Within DFT-HSE06, a Si–Sr defect pair (Si_La–Sr_La) in hexagonal lanthana (charge +1, spin 1/2, about C1 symmetry, nucleus: Sr with 6 O at 2.40 to 2.78 Å, part of the defect, 5.51 Å from the atom with the most spin) (remark: a lower, rearranged state exists; the isotropic part lacks core polarization) is found to have an isotropic ⁸⁷Sr hyperfine coupling constant of 0.09 MHz and an axial hyperfine constant b(⁸⁷Sr) (with A∥ = a + 2b) of -0.04 MHz.
A Sr–vacancy defect pair (Sr_Hf–V_O) in ordered Hf0.5Zr0.5O2 (space group Pc) (polar orthorhombic phase, Hf and Zr in alternate (001) planes, charge -1, spin 1/2, on the O site with 2 Hf and 1 Zr at a mean 2.11 Å, about C1 symmetry, nucleus: Sr with 7 O at 2.33 to 2.89 Å, part of the defect, 3.67 Å from the atom with the most spin) was studied in r2SCAN on HSE06 geometries (remark: the isotropic part lacks core polarization), where its isotropic ⁸⁷Sr hyperfine coupling constant equals -76.7 MHz and its axial hyperfine constant b(⁸⁷Sr) (with A∥ = a + 2b) equals -6.90 MHz.